DFT results

orthorhombic O4 Pt1 Sn1 (space group Cmmm), (010) slab, d_slab = 13.2 Å | HSE06 | ionisation energy 7.0 eV
rhombohedral Br1 H3 O1 (space group R3m), sheet, N = 3 layers | r2SCAN+rVV10 (remark: doubtful) | ionisation energy 7.9 eV